First-principles data

| compound | system | method | remark | result |
|---|---|---|---|---|
| bond scission in RhH(PF3)4* to give RhH(PF3)3* and PF3* on Rh(111) with a pre-existing NH adlayer of density 5.7 nm⁻² | cell cross-section 1.57 nm^2 | harmonic transition-state theory on RPBE//rev-vdW-DF2 | an adsorbed state may be short-lived; may be too fast, as any rise to the separated fragments isn't counted; the reactant is unbound in this method, so this means little | log10 of the forward rate constant in s⁻¹ at 200 °C 10.9; log10 of the forward rate constant in s⁻¹ at 300 °C 11.2; log10 of the forward rate constant in s⁻¹ at 400 °C 11.4 |
| formation of Al(C2H5)2* and C2H5* from Al(C2H5)3* on the Al/Ir-terminated (110) facet of IrAl already carrying 15.6 Ir adatoms per nm² | cell cross-section 1.02 nm^2 | harmonic transition-state theory on r2SCAN+rVV10//rev-vdW-DF2 | the same calculation in rev-vdW-DF2 missed its lab check on clean surfaces' barriers; a bond is so stretched that an adsorbate may be little more than its pieces; an adsorbed state may be short-lived; it may split as it lands; no saddle, as the path falls straight to the products; may be too fast, as any rise to the separated fragments isn't counted | log10 of the forward rate constant in s⁻¹ at 200 °C 11.6; log10 of the forward rate constant in s⁻¹ at 300 °C 11.6; log10 of the forward rate constant in s⁻¹ at 400 °C 11.7 |
| the reaction HCHO* → HCO* + H* on Ru(0001) precovered with 0.6 cymene per nm² | 1.59 nm² cell, cymene: p-cymene | harmonic transition-state theory on RPBE//rev-vdW-DF2 | - | log10 of the forward rate constant in s⁻¹ at 200 °C 13.0; log10 of the forward rate constant in s⁻¹ at 300 °C 13.1; log10 of the forward rate constant in s⁻¹ at 400 °C 13.1 |
| elementary step AlHCl* + * → AlH* + Cl* on Ni2Al3(10-11) with Al termination | - | harmonic transition-state theory on optB88-vdW//rev-vdW-DF2 | the same calculation in rev-vdW-DF2 missed its lab check on barriers | log10 of the forward rate constant in s⁻¹ at 200 °C 10.2; log10 of the forward rate constant in s⁻¹ at 300 °C 10.6; log10 of the forward rate constant in s⁻¹ at 400 °C 10.9; 300 °C reverse rate constant per site at unit coverages, log10(k/s⁻¹) 7.8 |